DFT results

When a (100) film of YPd2Ga (about 7 Å thick) is calculated with BEEF-vdW, the density of states within about 0.2 eV of the Fermi level is 0.635 states/eV per atom.
When a (100) slab of monoclinic ordered Sn0.25Ge0.75 (P2/m, #10) (20.5 Å film, hydrogen-capped) is calculated with PBEsol (remark: doubtful: a label or description may not fit the structure that was computed), the surface energy relative to the bulk and H2 molecules is 0.293 J/m².
When a neutral Al vacancy in In3AlP3As (Pmm2) (32-atom cell, from the pure elements) is calculated with r2SCAN, the defect formation energy is 5.28 eV.
We ran HSE06 on Ni5GaSe2 (I4/mmm) and found that its density of states within about 0.2 eV of the Fermi level is 0.320 states/eV per atom.
When a neutral V_P center (next to 1 Ga and 3 In) in trigonal Ga4In2P3Sb3 (P3m1, #156) (48-atom cell) is calculated with r2SCAN, the calculated gap between filled and empty levels is 0.000 eV.
When monoclinic Li3Cu2Au4 (C2/m, #12) is calculated with r2SCAN, the energy of formation is -0.33 eV/atom.
When a (010) slab of orthorhombic Mo3V2Ta3 (Immm, #71) (9.0 Å film) is calculated with r2SCAN, the surface energy is 2.78 J/m2.
When orthorhombic BiMoO4 (Pnc2, #30) is calculated with r2SCAN, the lattice constant a is 5.193 Å, the lattice constant b is 5.449 Å, the lattice constant c is 5.582 Å, the density is 7.755 g/cm³, the mean distance to the nearest neighbour is 1.936 Å and the shortest distance between two atoms is 1.849 Å.
We ran PBEsol+DMFT on FeMoO4 (F-43m) and found that its largest lasting moment of a d shell in the paramagnet is 3.753 μB and its largest instantaneous moment of a d shell is 3.796 μB.
When a (100) slab of tetragonal InPt2Sc2 (P4/mbm, #127) (11.3 Å film) is calculated with HSE06, the calculated band gap is 0.00 eV.
We ran r2SCAN on a (110) slab of tetragonal Al4NiIr2Ru (P4mm, #99) (10.5 Å film) and found that its density of states within about 0.2 eV of the Fermi level is 0.380 states/eV per atom.
We ran LDA on a (110) slab of tetragonal NbZrO4 (I41md, #109) (7.2 Å film) (remark: doubtful: it includes the strain energy of another functional's geometry) and found that its surface energy is 1.41 J/m2.